Simulation summary

According to GW (G0W0@r²SCAN), the (11-20) surface of Ge3SeTe2 (space group P3m1) (6.1 Å film) has a calculated electronic band gap of 1.54 eV. At the vdW-DF-cx level, a thin film exposing the (0001) face of Cu₂IrMg₄ (about 14 Å thick, orientation given in the ordered crystal's axes, with cadmium in place of the outermost magnesium) shows an E_vac − E_F of 4.13 eV.